Calculated properties

Formula & Case & Functional & Remark & Result \\
\hline
vacancy-compensated Mg-doped Pca2₁ Hf$_{0.5}$Zr$_{0.5}$O$_{2}$, Mg on 3.12% of cation sites and vacancies on 1.56% of O sites & (001) film, ε$_{xx}$ = ε$_{yy}$ = +2%, single SQS cell (Zr$_{16}$Hf$_{15}$MgO$_{63}$), lowest unconstrained switching pathway found, 32 f.u. switched & PBEsol & not checked against measurements; the path passes a structure below both polar states; its saddle is one of uniform reversal & switching barrier E$_{b}$ 15.3 meV per formula unit \\
cation-codoped polar orthorhombic ZrO$_{2}$ containing La (6.25% of cation sites) and Nb (6.25% of cation sites) & no applied stress, one quasirandom Zr$_{28}$La$_{2}$Nb$_{2}$O$_{64}$ supercell, lowest-energy route found for polarity inversion of 32 f.u., path unconstrained & LDA & not checked against measurements; its saddle is one of uniform reversal & switching barrier E$_{b}$ 17.6 meV per formula unit \\
hexagonal wurtzite Al$_{0.67}$Sc$_{0.33}$N with a cation-site Be fraction of 4.17% and an anion-site O fraction of 4.17% & no applied stress, one quasirandom Al$_{30}$Sc$_{16}$Be$_{2}$N$_{46}$O$_{2}$ supercell, single-domain homogeneous reversal by way of the h-BN-type structure & r2SCAN+rVV10 & not checked against measurements & switching barrier E$_{b}$ 91.3 meV per formula unit; energy of the polarization-reversed state with respect to the starting state, for a fixed dopant arrangement 1.8 meV per formula unit; P$_{sp}$ (half the switching charge along c) 108.8 μC cm⁻² \\
wurtzite-type GaN with calcium substituted on 16.7% and silicon on 16.7% of the cation sites & no applied stress, one quasirandom Ga$_{32}$Ca$_{8}$Si$_{8}$N$_{48}$ supercell, lowest-energy route found for polarity inversion of 48 f.u., path unconstrained & r2SCAN & not checked against measurements & switching barrier E$_{b}$ 83.9 meV per formula unit \\